DFT results

compound; functional; result
P-3m1 MgBr2(0001)/P-4m2 InGaSb2(100) [zincblende (110)] stack; r2SCAN+rVV10 with HSE06 band edges; "VBM of MgBr2 relative to InGaSb2 -3.47 eV; CBM of MgBr2 relative to InGaSb2 1.88 eV"
bilayer LuHCl; r2SCAN+rVV10; "work of adhesion (W_ad) 0.239 J m-2; interfacial shear stiffness 12.5 GPa/nm; interlayer gap between outermost atomic planes 3.00 Å"
P63/mmc Tm(0001) on top of Pm-3m CoAl(111), fit 3; r2SCAN+rVV10; "ideal work of separation (W_sep) 4.51 J m-2; closest atomic contact across the interface 2.36 Å; work function of Tm minus that of CoAl -0.942 eV"
CaO(110) with a Cd(0001) overlayer; r2SCAN+rVV10 with HSE06 band edges; E_c − E_F at the interface 1.95 eV